rev-vdW-DF2+U run on Ni2CuAgC8N8 (Amm2) (remark: doubtful: it includes the strain energy of another functional's geometry) finished: formation energy referenced to the Cmcm phases of NiCuC4N4 and NiAgC4N4 = 9.422 meV/atom